Compound	Space group	System	Method	Remark	Result
quartz (O2Si)	P3_221	complex of hafnium on the silicon site and magnesium on the silicon site, charge -1, spin 1/2, about C1 symmetry, nucleus: Mg with 4 O at 1.83 to 2.03 Å, part of the defect, 2.03 Å from the atom with the most spin	hybrid DFT (HSE06)	HSE06, which gave the structure, may spread the hole too far	quadrupole coupling eQVzz/h of ²⁵Mg -22.1 MHz; field-gradient asymmetry η 0.83; net spin on the atom (in its Voronoi cell) -0.006 electrons; net s spin on the atom (in its PAW sphere) -0.002 electrons; net p spin on the atom (in its PAW sphere) -0.002 electrons; net d spin on the atom (in its PAW sphere) -0.001 electrons
Ta2N	P-3m1	-	PBEsol + non-self-consistent spin-orbit coupling on rescaled r²SCAN geometries	not checked against measurements	bulk ballistic conductance per area at 300 K (along [11-20]) 0.655 ×10¹⁵ S/m²